black P (Cmce); rev-vdW-DF2; nearest-neighbor P-P distance: 2.240 Å